Calculated properties

At the RPBE level, a substitutional Re impurity at the Mo site complexed with interstitial H in molybdenite (MoS2) (space group P63/mmc, #194) (2H polytype, at the measured lattice, charge 0, Cs symmetry, local vibrational mode: the highest of 3, mainly a stretch of S-H) shows a harmonic wavenumber of 2042 cm⁻¹. According to r²SCAN-D4/SMD//B3LYP-D4, aqueous-phase scission of the indium–oxygen bond in In(OH)F(H2O)-OIn(OH)2(H2O) (a molecular model for In2O3) by HCl (extra explicit H2O: 3, etchant: 1 mol/L, preassociated, pathway: metal binds incoming ligand first) (remark: this method missed its lab check; includes the metal's uptake of water; the metal may hold too few waters; forms with a further bridge, which can be much lower, were left out) has a Gibbs free energy of the reactant complex relative to the separated reactants at 25 °C of -110.5 kJ/mol, a Gibbs free energy of the first transition state (In-Cl bond formation) relative to the separated reactants at 25 °C of -85.1 kJ/mol, a ΔG(separated reactants → intermediate) at 25 °C, with the bond still intact and a new ligand other than water on the metal of -133.7 kJ/mol, a relative free energy of TS2 at 25 °C (In-O cleavage, separated reactants taken as zero) of -98.8 kJ/mol and a product-complex free energy at 25 °C, referenced to the free reactants of -103.8 kJ/mol. At the ωB97M-V/SMD//B3LYP-D4 level, the second intermediate in the aqueous oxidation of the Zn-S bond of Zn(OH)(H2O)2-SH (a cluster model of ZnS) by Br2 (3 further explicit waters, etchant at 1 mol/L, multistep oxidation; at this point: with the bond whole and no new group other than water on the metal after the oxidant has split) shows a Zn–S(leaving group) Wiberg bond index of 0.36, a net atomic charge of the zinc centre from intrinsic atomic orbitals of 1.49 e and an IAO partial charge of the leaving sulfur atom of -0.60 e. According to LAK on r²SCAN geometries, an O atom (bonded to 3 In; 3.13 Å from the defect) at interstitial H (charge +1; as a hydroxyl; nearest metals Zn at 2.3 Å, In at 2.6 Å, In at 2.7 Å, In at 2.8 Å and In at 3.0 Å) in amorphous ternary oxide containing indium and zinc in a mole ratio of 2 to 1 (remark: such values missed their lab check; a learned potential made the glass) has a ¹⁷O QCC (C_Q) of 4.45 MHz. At the r²SCAN ΔSCF on r²SCAN+rVV10 geometries level, an O atom (bonded to C and Ti) of intact adsorbed Ti(OMe)4 on bare, unpassivated NiSi(010) (space group No. 62, Pnma setting, b shortest) (adsorbed at a surface density of 0.89 × 10¹⁴ per cm²) (remark: its lab check passed, but had no case like this; the thin slab distorts; the surface is metastable, as it has a lower form; partly dissociated, with a bond stretched by over 18%) shows an O 1s core-level binding energy (CLBE, Fermi-level reference, aligned to one measured peak) of 531.88 eV. According to LAK on r²SCAN geometries, an In atom (neighbours O at 2.00, 2.03, 2.05 and 2.12 Å; nearest metal Ga at 3.13 Å; 2.39 Å from the defect) at an O vacancy (charge +2; the missing O was bonded to 3 In and 1 Zn; nearest metals Zn at 2.1 Å, In at 2.3 Å, In at 2.4 Å, In at 2.6 Å and Ga at 3.8 Å) in In-Ga-Zn oxide (amorphous, 3:1:1 metal atomic ratio) (remark: such values missed their lab check, which had only other elements; a learned potential made the glass) has a ¹¹⁵In nuclear quadrupole coupling constant (C_Q) of 193 MHz and an electric-field-gradient (EFG) asymmetry η of 0.88. At the finite-field PBEsol level, those unreacted Si-H bonds that were held in place (7 per cell) around the step SiHCl3(g) → SiCl3* + H* (at two bonded surface atoms (bare Si and bare Si)) on (110)-oriented silicon with hydrogen surface termination outside the reaction site (supercell cross-section 1.3 nm²) (remark: not checked against measurements; each bond is taken as a local mode) shows a sum of the infrared intensities of their stretching vibrations before the step, for light polarized along the surface normal of 49 km/mol. At the ωB97M-V/SMD//B3LYP-D4 level, the reaction of the OH⁻ anion with Ge(OH)3–OGe(OH)3 (model compound for GeO2) that cleaves the Ge–O linkage in water (6 added explicit waters, c(etchant) = 1 mol/L, along the associative path) (remark: this method missed its lab check) shows an electronic energy of the pre-reaction complex with respect to the separated reactants of -107.5 kJ/mol, a ΔE_el(separated reactants → TS1, Ge–O formation + H transfer) of -93.8 kJ/mol, an electronic energy of the intermediate (IM, adduct) relative to the separated-reactant asymptote of -124.8 kJ/mol, an electronic energy of TS2 (Ge-O bond cleavage) relative to the separated reactants of -89.0 kJ/mol and an electronic energy of the product complex relative to the isolated reactants of -104.6 kJ/mol.